Computed values

The reaction O-H* + SiH2Me2 → O-SiHMe2* + H2 (first ligand exchange) on α-cristobalite SiO2(101) slab with 4.9 single Si–OH groups per square nanometer of surface (cell area 1.63 nm²) was studied in transition-state theory on HSE06-D3(BJ)//r²SCAN+rVV10 with a CCSD(T) cluster correction (remark: r2SCAN+rVV10 missed its lab check on barriers), where its log10 of the reaction rate per free site (s⁻¹) from the gas phase at 1 Torr and 100 °C equals -17.2, its log10 of the reaction rate per free site (s⁻¹) from the gas phase at 1 Torr and 200 °C equals -13.3, its log10 of the reaction rate per free site (s⁻¹) from the gas phase at 1 Torr and 300 °C equals -10.8, its log10 of the reaction rate per free site (s⁻¹) from the gas phase at 1 Torr and 400 °C equals -8.9, its log10 of the first-order rate constant in s⁻¹ for barrier crossing from the adsorbed state at 100 °C equals -11.1 and its log10 of the first-order rate constant in s⁻¹ for barrier crossing from the adsorbed state at 200 °C equals -6.2.

Within transition-state theory on RPBE//r²SCAN+rVV10, the etch step (*Ge)3GeBr + HCl(g) → (*Ge)2GeBrCl + *GeH (HCl breaking the Ge-Ge back bond) on Ge(111) covered by 1 ML Br (one per top Ge atom) (1.25 nm² supercell) (remark: r2SCAN+rVV10 missed its lab check on barriers) is found to have a log10 of the reaction rate per free site (s⁻¹) from the gas at 1 Torr and 25 °C of -63.5, a log10 of the reaction rate per free site (s⁻¹) from the gas at 1 Torr and 250 °C of -35.2 and a log10 of the reaction rate per free site (s⁻¹) from the gas at 1 Torr and 600 °C of -20.0.

The etch step (*N)HfF3 + HCl(g) → *NH + HfClF3(g) (HCl breaking the last Hf-N back bond; once the site has reacted with 2 HF; Hf in place of the reacting Si atom; the site also has a dative bond to *NH2) on (0001) surface of β-Si3N4 with 6.0 NH2 nm⁻² and 6.0 NH nm⁻² (1.50 nm² supercell) was studied in transition-state theory on r²SCAN+rVV10 (remark: this method missed its lab check on barriers; a higher saddle may lie on the way), where its log10 of the reaction rate per free site (s⁻¹) from the gas at 1 Torr and 250 °C equals -4.2, its log10 of the reaction rate per free site (s⁻¹) from the gas at 1 Torr and 600 °C equals -1.7, its log10 of the first-order rate constant in s⁻¹ for reaction of the adsorbed reactant at 25 °C equals -14.3, its log10 of the first-order rate constant in s⁻¹ for reaction of the adsorbed reactant at 250 °C equals -2.7 and its log10 of the first-order rate constant in s⁻¹ for reaction of the adsorbed reactant at 600 °C equals 3.5.

Within transition-state theory on rev-vdW-DF2//r²SCAN+rVV10, the reaction SiHCl3(g) → SiCl3* + H* (dissociative adsorption) at two top atoms that face each other across a trough (bare Si and bare Si) on otherwise H-passivated Si(110) surface (1.25 nm² supercell) (remark: r2SCAN+rVV10 missed its lab check on barriers) is found to have a log10 of the reaction rate per free site in s⁻¹ from the gas at 1 Torr and 400 °C of 3.3, a log10 of the reaction rate per free site in s⁻¹ from the gas at 1 Torr and 600 °C of 3.1, a log10 of the reaction rate per free site in s⁻¹ from the gas at 1 Torr and 800 °C of 3.0, a log10 of the reaction rate per free site in s⁻¹ from the gas at 1 Torr and 1000 °C of 3.0, a log₁₀ of the first-order rate constant for reaction from the adsorbed state, in s⁻¹, at 400 °C of 12.2 and a log₁₀ of the first-order rate constant for reaction from the adsorbed state, in s⁻¹, at 600 °C of 12.3.

The ligand transfer F* + Ga(CH3)3 → CH3* + GaF(CH3)2, which hands CH3 to a top Al atom (originally bonded to 2 O and 2 F) on amorphous Al2O3 with 7.2×10¹⁴ F atoms/cm² (1.11 nm² supercell) was studied in transition-state theory on r²SCAN+rVV10 (remark: this method missed its lab check on barriers; a higher saddle may lie on the way; one patch of a glass that a learned potential made; the products lie above the transition state; the saddle may be that of another motion; the surface is metastable, as it has a lower form), where its log10 of the reaction rate per free site (s⁻¹) from the gas at 1 Torr and 250 °C equals 4.0, its log10 of the reaction rate per free site (s⁻¹) from the gas at 1 Torr and 350 °C equals 3.3, its log10 of the first-order rate constant in s⁻¹ for reaction of the adsorbed reactant at 150 °C equals 10.5, its log10 of the first-order rate constant in s⁻¹ for reaction of the adsorbed reactant at 250 °C equals 10.9 and its log10 of the first-order rate constant in s⁻¹ for reaction of the adsorbed reactant at 350 °C equals 11.2.

The reaction MeOH → OMe* + H* (dissociative adsorption) on pristine InAs(110) surface (1.57 nm² supercell) was studied in transition-state theory on r²SCAN+rVV10 (remark: this method missed its lab check on barriers), where its log10 of the reaction rate per free site in s⁻¹ from the gas at 1 Torr and 200 °C equals -3.8, its log10 of the reaction rate per free site in s⁻¹ from the gas at 1 Torr and 300 °C equals -2.8, its log10 of the reaction rate per free site in s⁻¹ from the gas at 1 Torr and 400 °C equals -2.0, its log₁₀ of the first-order rate constant for reaction from the adsorbed state, in s⁻¹, at 100 °C equals -6.2, its log₁₀ of the first-order rate constant for reaction from the adsorbed state, in s⁻¹, at 200 °C equals -2.3 and its log₁₀ of the first-order rate constant for reaction from the adsorbed state, in s⁻¹, at 300 °C equals 0.3.